## Sc2Cr4Al3C3 (space group C2/c)
DFT (r2SCAN) results
elastic constant (C11): 306 GPa
elastic constant (C12): 55.0 GPa
elastic constant (C13): 66.2 GPa
elastic constant (C22): 303 GPa
elastic constant (C23): 68.2 GPa
elastic constant (C33): 265 GPa